With r2SCAN meta-GGA, we obtain for Ba4CaSn3O12 in Im-3m a number of 2p electrons per oxygen atom in filled states of 5.1 and an EF-referenced center of mass of the occupied O 2p partial DOS of -1.47 eV.
Calculations on CoCr4Te8 in P-3m1 with r2SCAN meta-GGA yield a number of 3d electrons per cobalt atom in filled states of 7.9, an EF-referenced center of mass of the occupied Co 3d partial DOS of -1.55 eV, a number of 3d electrons per chromium atom in filled states of 4.9, an EF-referenced center of mass of the occupied Cr 3d partial DOS of -2.17 eV, a number of 5s electrons per tellurium atom in filled states of 1.8 and an EF-referenced center of mass of the occupied Te 5s partial DOS of -11.26 eV.
Calculations on Rb2MnSnBr6 in Fm-3m with r2SCAN+U+rVV10 yield a number of 5p electrons per tin atom in filled states of 1.5, a number of 4p electrons per bromine atom in filled states of 5.6 and an occupied Br 4p band centre relative to the VBM of -2.61 eV.
With r2SCAN+rVV10, we obtain for AlNb2Te4 in P21/c a number of 3p electrons per aluminum atom in filled states of 2.1, a number of 4d electrons per niobium atom in filled states of 4.4, an EF-referenced center of mass of the occupied Nb 4d partial DOS of -2.09 eV, a number of 5s electrons per tellurium atom in filled states of 1.7, an EF-referenced center of mass of the occupied Te 5s partial DOS of -11.10 eV and a number of 5p electrons per tellurium atom in filled states of 4.2.
Calculations on CaIn6Bi in Cmmm with r2SCAN meta-GGA yield a number of 5s electrons per indium atom in filled states of 1.4, an EF-referenced center of mass of the occupied In 5s partial DOS of -4.73 eV, a number of 5p electrons per indium atom in filled states of 1.8, an EF-referenced center of mass of the occupied In 5p partial DOS of -3.12 eV, a number of 6s electrons per bismuth atom in filled states of 1.7 and an EF-referenced center of mass of the occupied Bi 6s partial DOS of -10.81 eV.
Calculations on Sc2NiGa3 in Cm with r2SCAN meta-GGA yield a number of 3d electrons per scandium atom in filled states of 1.8, an EF-referenced center of mass of the occupied Sc 3d partial DOS of -1.94 eV, a number of 3d electrons per nickel atom in filled states of 8.9, an EF-referenced center of mass of the occupied Ni 3d partial DOS of -1.94 eV, a number of 4s electrons per gallium atom in filled states of 1.1 and an EF-referenced center of mass of the occupied Ga 4s partial DOS of -6.91 eV.
Calculations on Ca4IrAu in C2/c with r2SCAN meta-GGA yield a number of 5d electrons per iridium atom in filled states of 8.8, an EF-referenced center of mass of the occupied Ir 5d partial DOS of -2.07 eV, a number of 5d electrons per gold atom in filled states of 9.9 and an EF-referenced center of mass of the occupied Au 5d partial DOS of -4.77 eV.
Calculations on LaMgZnGe2 in I-4m2 with r2SCAN meta-GGA yield a number of 5d electrons per lanthanum atom in filled states of 2.3, an EF-referenced center of mass of the occupied La 5d partial DOS of -2.46 eV, a number of 4f electrons per lanthanum atom in filled states of 0.2, an EF-referenced center of mass of the occupied La 4f partial DOS of -1.45 eV, a number of 3d electrons per zinc atom in filled states of 10 and an EF-referenced center of mass of the occupied Zn 3d partial DOS of -7.61 eV.